First-principles data

scheelite strontium tungsten oxide (I4<sub>1</sub>/a); r²SCAN+U; E<sub>form</sub> -2.83 eV atom⁻¹; vs experiment: formation enthalpy = -1656 kJ/mol (tetragonal)
Al<sub>2</sub>Ga<sub>2</sub>Mn<sub>3</sub> (C2/m); r2SCAN meta-GGA; E<sub>form</sub> -0.23 eV atom⁻¹
Ga<sub>2</sub>Mg<sub>3</sub>Se<sub>6</sub> (R3); r2SCAN meta-GGA; E<sub>form</sub> -1.09 eV atom⁻¹
AsBa<sub>2</sub>Cl (R-3m); r²SCAN+rVV10; E<sub>form</sub> -2.03 eV atom⁻¹
GeNi<sub>4</sub>O<sub>8</sub>Ti (R3m); HSE06 hybrid DFT; E<sub>form</sub> -1.86 eV atom⁻¹
GeHfV (I4/mmm); GGA-PBEsol; E<sub>form</sub> -0.67 eV atom⁻¹
Au2GaAlS4 (I-4); HSE06 hybrid DFT; E<sub>form</sub> -0.58 eV atom⁻¹
Fe<sub>9</sub>Ge (C2/m); r2SCAN meta-GGA; E<sub>form</sub> -0.05 eV atom⁻¹